Compound	Theory	Remark	Result
vertical PtSeS/MoSe2 heterostructure of monolayers	r²SCAN+rVV10 with HSE06 band edges	this method failed a lab check: barrier for holes	valence band lineup (MoSe2 measured from PtSeS) 0.983 eV
vertical GeI2/PtSe2 heterostructure of monolayers	r²SCAN+rVV10 with HSE06 band edges	this method failed a lab check: barrier for holes	valence band lineup (PtSe2 measured from GeI2) 0.440 eV